Simulation summary

Within r2SCAN+rVV10, polar orthorhombic (Pca21) HfO2 with Gd on 6.25% of the cation sites and compensating vacancies on 1.56% of the O sites ((001) film at +1% biaxial strain, one quasi-random Hf30Gd2O63 cell, lowest unconstrained path found for polarization reversal in 32 formula units) (remark: 4f levels left out) is found to have a volume per cation site (at the transition state) of 34.24 Å³ and a computed band gap (at the transition state) of 4.1 eV.
Within r2SCAN+rVV10, ZnO in the NaCl (B1) structure containing 16.7% lithium and 16.7% scandium on the metal sites (σ = 0, single SQS configuration, Zn32Li8Sc8O48) is found to have a volume per cation site of 19.42 Å³.
Within r2SCAN+rVV10, polar orthorhombic (Pca21) Hf0.5Zr0.5O2 with N on 3.12% of the anion sites and compensating vacancies on 1.56% of the O sites (clamped to the polar phase's (001) plane at -2% biaxial strain, in its own lowest orientation, one quasi-random Hf16Zr16O61N2 cell) is found to have a volume per cation site of 33.48 Å³ and a mean in-plane stress (positive if tensile) of -1.4 GPa.
Within r2SCAN+rVV10, polar orthorhombic (Pca21) ZrO2 with uncompensated vacancies on 3.12% of the O sites (clamped to the polar phase's (001) plane at 0% biaxial strain, in its own lowest orientation, Zr32O62 cell) is found to have a volume per cation site of 33.76 Å³ and a mean in-plane stress (positive if tensile) of 0.0 GPa.
wurtzite AlN with Li on 12.5% of the cation sites and Hf on 25% of the cation sites (stress-free, one quasi-random Al30Hf12Li6N48 cell, uniform polarization reversal through the layered hexagonal structure) was studied in r2SCAN+rVV10, where its volume per cation site (at the transition state) equals 22.17 Å³, its c/a ratio (at the transition state) equals 1.298 and its computed band gap (at the transition state) equals 2.0 eV.
Within r2SCAN+rVV10, wurtzite AlN with Be on 12.5% of the cation sites and Ti on 12.5% of the cation sites (stress-free, one quasi-random Al36Be6Ti6N48 cell, uniform polarization reversal through the layered hexagonal structure) is found to have a volume per cation site (at the transition state) of 19.39 Å³, a c/a ratio (at the transition state) of 1.280 and a computed band gap (at the transition state) of 1.2 eV.
zinc blende AlN with Ti on 2.08% of the cation sites and C on 2.08% of the anion sites (stress-free, one quasi-random Al47TiCN47 cell) was studied in r2SCAN+rVV10, where its volume per cation site equals 20.92 Å³.
layered hexagonal AlN co-doped with 25 cat% Ca and 25 cat% Ge, held flat (σ = 0, single SQS configuration, Al24Ca12Ge12N48) was studied in r2SCAN+rVV10, where its volume per cation site equals 23.04 Å³ and its c/a ratio equals 1.279.
zincblende Zn0.67Mg0.33O with 8.33% of the anion sites occupied by Se (σ = 0, single SQS configuration, Zn32Mg16O44Se4) was studied in r2SCAN+rVV10, where its volume per cation site equals 24.76 Å³.
B3-type GaN with cation-site occupancies of 6.25% Mg and 2.08% W (σ = 0, single SQS configuration, Ga44Mg3WN48) was studied in r2SCAN+rVV10, where its volume per cation site equals 22.92 Å³.
Within r2SCAN+rVV10, rock salt ZnO with In on 8.33% of the cation sites and compensating vacancies on 4.17% of the cation sites (stress-free, one quasi-random Zn42In4O48 cell) is found to have a volume per cation site of 19.72 Å³.